Calculated properties

vdW-DF3-opt2 predicts that PdPtTe3 (R-3m) has an enthalpy of formation of -0.36 eV per atom.
DFT (r2SCAN) predicts that RbZnIn2P3 (P42/mmc) has an enthalpy of formation of -0.42 eV per atom.
r²SCAN+rVV10 predicts that Na2Pb6Te7 (Fm-3m) has an enthalpy of formation of -0.47 eV per atom.
r²SCAN+rVV10 gives CuS2 (C2/m) an enthalpy of formation of -0.19 eV per atom.
DFT (r2SCAN) gives Zr3ON3Br (Cmcm) an enthalpy of formation of -2.19 eV per atom.
hybrid DFT (HSE06) gives Ag2SrSiS4 (I-42m) an enthalpy of formation of -0.99 eV per atom.
r²SCAN+rVV10 predicts that HgAu2SiTe4 (I-4) has an enthalpy of formation of -0.05 eV per atom.
DFT (r2SCAN) gives NaCoGeO4 (P2/m) (no spin) an enthalpy of formation of -1.73 eV per atom.